Computed values

| crystal | symmetry | system | functional | angle between the adjacent N–N and N–Ge bonds [°] |
|---|---|---|---|---|
| rutile GeO2 | P4_2/mnm | complex formed by a substitutional N impurity at the O site and a substitutional N impurity at the O site, charge +2, C1 symmetry, atom: the other of the defect's two N, with 1 N and 1 Ge as neighbours | r²SCAN | 103 |